Simulation summary

Compound	Space group	Case	Functional	Remark	Result
monoclinic Zr₃Pt₂Si₄	C2/m, monoclinic	+0.75% biaxial strain in the (010) plane	r2SCAN meta-GGA	-	lattice parameter a 10.01 Å; unit-cell edge length b 4.015 Å; unit-cell parameter c 8.020 Å; density 8.492 g/cm^3; mean nearest-neighbour distance 2.510 Å; d_min(Pt–first shell) 2.343 Å
trigonal YScCu₂O₄	P3̄m1, trigonal	-	DFT (PBEsol)	-	electron effective mass 0.90 mₑ
RbKCu2C4	P-4m2	-	HSE06 hybrid DFT	-	volume per atom 25 Å^3/atom
orthorhombic InAl₂GaP₃Sb	Imm2, orthorhombic	-	PBE0	-	calculated Eg 1.9 eV
Ir3Zn2	R-3m	-	PET-OMat-S (machine-learned potential)	-	ΔEf -0.1 eV per atom
rhombohedral Sn₂SSe	R3m, rhombohedral	-	optPBE-vdW	-	ΔEf -0.5 eV per atom
Ba2BiTaO6	R-3	at 9 GPa	r2SCAN meta-GGA	-	volume per atom 15 Å^3/atom
monoclinic Ru₃CuAl₄	P2/m, monoclinic	-	r2SCAN meta-GGA	-	ΔEf -0.6 eV per atom
orthorhombic Hf₂CrSi₆	C222, orthorhombic	-	r2SCAN meta-GGA	-	ΔEf -0.3 eV per atom
monoclinic MnIr₂	C2/m, monoclinic	-	r2SCAN meta-GGA	not the ground state; doubtful	calculated Eg 0.0 eV
tetragonal TaPd	P4/nmm, tetragonal	-1% uniaxial strain along [100]	DFT (PBEsol)	-	density of states N(E) averaged over approximately EF ± 0.2 eV 0.552 states/eV per atom; mean Fermi velocity ⟨vF⟩ 4.467 10⁵ m/s; E_strained − E_unstrained 0.618 meV/atom; uniaxial stress (+ tensile, − compressive) -1.068 GPa
orthorhombic BaSrPbF₆	Imm2, orthorhombic	+1% uniaxial strain along [100]	HSE06 hybrid DFT	-	calculated Eg 6.4 eV
rhombohedral BaNiS₂O₈	R3̄, rhombohedral	-	MS0	-	ΔEf -1.9 eV per atom
trigonal Mo₄SeTe₇	P3m1, trigonal	-3.6% biaxial strain in the (0001) plane, other dimensions held	DFT-LDA	doubtful: the gap is so narrow that the bands may be inverted	electron effective mass 0.37 mₑ
tetragonal Cs₂Ba₂PAs	P4mm, tetragonal	-	DFT (PBEsol)	-	median optical transition energy E_med 3.209 eV; hole effective mass mh* harmonically averaged over directions 0.966 mₑ
rhombohedral ZnInF₆	R3̄, rhombohedral	+2.4% uniaxial strain along [0001]	r2SCAN meta-GGA	-	density of states N(E) averaged over approximately EF ± 0.2 eV 0.994 states/eV per atom; E_strained − E_unstrained 1.568 meV/atom; uniaxial stress (+ tensile, − compressive) 1.203 GPa
tetragonal Nd₂MnRePb₂	P4̄m2, tetragonal	-	DFT (PBEsol)	doubtful	density of states N(E) averaged over approximately EF ± 0.2 eV 2.325 states/eV per atom
tetragonal SrMg₆Al₂	P4/mmm, tetragonal	+1.5% biaxial strain in the (001) plane, other dimensions held	HSE06 hybrid DFT	-	calculated Eg 0.0 eV
trigonal ZrAs₂O₆F₂	P3̄m1, trigonal	-1.2% uniaxial strain along [0001]	G0W0+BSE	-	Eb (lowest direct exciton) 1.308 eV; EX (lowest bright state) 6.551 eV; BSE refractive index at 589 nm 1.703
triclinic AuFeClBr₃	P1, triclinic	-	N12	doubtful: it includes the strain energy of another functional's geometry	ΔEf -0.3 eV per atom
cubic barium hexafluorozirconate	Fm3̄m, cubic	-2.25% biaxial strain in the (110) plane	DFT (PBEsol)	-	median optical transition energy E_med 11.68 eV; E_strained − E_unstrained 6.357 meV/atom; average of the two in-plane principal stresses (tension taken as positive) -1.721 GPa
Mg7Pb	P-6m2	-	r2SCAN meta-GGA	-	density 3.400 g/cm^3; mean nearest-neighbour distance 3.137 Å; lattice parameter a 6.324 Å; unit-cell parameter c 5.321 Å; ⟨dNN⟩ (Pb site, 12-fold coordination) 3.203 Å
Fe6InGe	P4/mmm	on the lattice of Fe6AlGe	HSE06 hybrid DFT	-	calculated Eg 0.0 eV
monoclinic NaCrHfTe₄	Cm, monoclinic	-	AM05	-	magnetic moment 0.4 μ_B/atom
TaCr2	Fd-3m	-	optB88-vdW	-	density of states N(E) averaged over approximately EF ± 0.2 eV 1.079 states/eV per atom
TaMnSe5	P21/m	spins alternating (010) planes	r2SCAN+rVV10	-	magnetic moment 0.0 μ_B/atom
orthorhombic LiAlHf₂O₆	Pmm2, orthorhombic	-	SevenNet-l3i5 (machine-learned potential)	-	ΔEf -2.9 eV per atom
orthorhombic InPtSi	Pnma, orthorhombic	-	TM	-	ΔEf -0.3 eV per atom
monoclinic Si₃Ge₄	C2/m, monoclinic	-	GFN1-xTB (tight binding)	doubtful	electron effective mass 0.33 mₑ
triclinic C₁₀H₈Br₂I₂N₂Pd	P1̄, triclinic	-	rVV10	-	ΔEf -0.1 eV per atom
orthorhombic Nb₅Mo	Cmmm, orthorhombic	-	PET-OMat-S (machine-learned potential)	-	ΔEf 0.0 eV per atom
hexagonal molybdenum mononitride	P6₃/mmc, hexagonal	+2.4% uniaxial strain along [1-100], other dimensions held	r2SCAN+SOC	-	density of states N(E) averaged over approximately EF ± 0.2 eV 0.374 states/eV per atom; E_strained − E_unstrained 10.80 meV/atom; uniaxial stress (+ tensile, − compressive) 14.15 GPa